Calculations on Cu₄FeSe₄ (space group #121) with DFT (PBEsol) yield a D(E) averaged from about 0.4 eV below to about 0.4 eV above EF of 0.436 states/eV per atom, a spin polarisation near the Fermi level of 23.09 % and a highest spin moment of any atom of 2.974 μB. With WC, we obtain for Hg-site In in Cd₂HgTe₄Zn (space group #6) (site fraction 1/4) a calculated largest gap near EF of 0.247 eV and a calculated occupied-unoccupied gap of 0.000 eV. With MS-B86bl, we obtain for a (001) film of Ca3InGa (about 8 Å thick ({110} on the underlying tetragonal axes), with Y for the outermost Ca) (remark: doubtful) a D(E) averaged from about 0.2 eV below to about 0.2 eV above EF of 0.914 states/eV per atom. Calculations on C₃Cu₂S₃ (space group #2) with hybrid DFT (HSE06) (remark: doubtful: the cells may be in different spin or electronic states, so their differences needn't come from the stated change) yield a D(E) averaged from about 0.4 eV below to about 0.4 eV above EF of 0.114 states/eV per atom.